First-principles data

* PtGaNb6 (space group Pm-3): r2SCAN formation energy -0.36 eV per atom
* RuPd5 (space group Cmmm): revTPSS (remark: doubtful: it includes the strain energy of another functional's geometry) formation energy 0.12 eV per atom
* Ni2C (space group P63/mmc): PBEsol formation energy 0.21 eV per atom
* Zn4Cu2La2SiGe (space group Pmm2), m/n superlattice, m = 1, n = 1: r2SCAN formation energy -0.49 eV per atom
* Mo2VTiSe4Te4 (space group P3m1), m/n superlattice, m = 2, n = 2: r²SCAN+rVV10 formation energy -0.64 eV per atom
* GaAlTe2 (space group P4/mmm), m/n superlattice, m = 1, n = 1: HSE06 (remark: doubtful: it includes the strain energy of another functional's geometry) formation energy -0.26 eV per atom
* CuAgC4N6 (space group Amm2), 2 + 2 superlattice: rev-vdW-DF2 (remark: doubtful: it relaxed to a cell whose proportions differ from the given one's by over 8%) formation energy 0.34 eV per atom
* CoCr3Ta2 (space group R-3m): SOGGA (remark: doubtful: it includes the strain energy of another functional's geometry) formation energy -0.13 eV per atom
* CaBaSTe (space group P21/m): LDA (remark: doubtful: it includes the strain energy of another functional's geometry) formation energy -2.05 eV per atom
* Ni4Si (space group I4/m): PET-OMat-S (machine-learned potential) formation energy -0.33 eV per atom
* cubic antiperovskite Sr3SiO (space group Pm-3m): r²SCAN+rVV10 formation energy -1.52 eV per atom
* VHfS4 (space group P-3m1): LDA (remark: doubtful: it includes the strain energy of another functional's geometry) formation energy -1.25 eV per atom
* CrFeNi8 (space group P4/m), 1 + 1 superlattice: SCAN (remark: doubtful: it includes the strain energy of another functional's geometry) formation energy -0.01 eV per atom
* TaMo4 (space group I4/m): SG4 formation energy -0.10 eV per atom
* ZnSiP2 (space group R3m): PBEsol formation energy -0.19 eV per atom; vs expt.: ZnSiP2 (I-42d): formation enthalpy = -123.9 kJ/mol
* SnAlAu (space group Pmmn), m/n superlattice, m = 2, n = 2: HSE06 (remark: doubtful: it includes the strain energy of another functional's geometry) formation energy -0.22 eV per atom
* rock salt ScN (space group Fm-3m): r2SCAN formation energy -2.22 eV per atom; vs expt.: formation enthalpy = -75 kcal/mol, or -1.63 eV/atom (298 K)
* HfZrCu2Ga2 (space group P-3m1), 1 + 1 superlattice: r²SCAN+SOC formation energy -0.46 eV per atom
* Ga2Ni3Ta (space group P4/mmm): r²SCAN-L (remark: doubtful: it includes the strain energy of another functional's geometry) formation energy -0.30 eV per atom
* TaAlSi (space group Pmn21), 2 + 2 superlattice: TM (remark: doubtful: it includes the strain energy of another functional's geometry) formation energy -0.32 eV per atom
* Ag2SnAsS4 (space group P1): HSE06 (remark: doubtful: it includes the strain energy of another functional's geometry) formation energy -0.14 eV per atom
* LiBS2 (space group I-42d): PBEsol formation energy -0.85 eV per atom
* Al2Pd2Ca2SiGe (space group Pm), m/n superlattice, m = 1, n = 1: PET-OMat-S (machine-learned potential) formation energy -0.60 eV per atom
* CaBeSbH (space group P3m1): RPA@r²SCAN formation energy -0.65 eV per atom
* Mo4IrRhCo2 (space group P4/mmm), 1 + 1 superlattice: r2SCAN formation energy -0.03 eV per atom
* NbTaAsP (space group Cm), m/n superlattice, m = 1, n = 1: r2SCAN formation energy -0.88 eV per atom
* Zn4HgCdSe2Te4 (space group C222), m/n superlattice, m = 1, n = 1: optB88-vdW (remark: doubtful: it includes the strain energy of another functional's geometry) formation energy -0.31 eV per atom
* Zr2Co2Pd (space group Immm): BLYP (remark: doubtful: it includes the strain energy of another functional's geometry) formation energy -0.41 eV per atom
* SrMg2CuIn (space group I4mm): r2SCAN (remark: doubtful: it includes the strain energy of another functional's geometry) formation energy -0.20 eV per atom
* Ga2CuNi3Hf2 (space group P3m1): PET-OMat-S (machine-learned potential) formation energy -0.52 eV per atom
* Y6Ru4ZnCd (space group P4/mmm), 2 + 2 superlattice: WC (remark: doubtful: it includes the strain energy of another functional's geometry) formation energy -0.36 eV per atom
* Nb3Hf3Si2 (space group R32), m/n superlattice, m = 1, n = 1: LDA (remark: doubtful: it includes the strain energy of another functional's geometry) formation energy -0.32 eV per atom